Computed values

TASK gives Fe on Ga's site with added H near the interface of amorphous SiO₂ on amorphous InGaZnO₄ (model 2) (4.1 Å deep in a-InGaZnO₄, measured from interface 1) (remark: one site in one model; the glass itself may hold the carrier; an unsure charge correction; the same calculation in HSE06 missed its lab check) an ε(+2/+1) − E_VBM, a-InGaZnO₄ of 0.15 eV.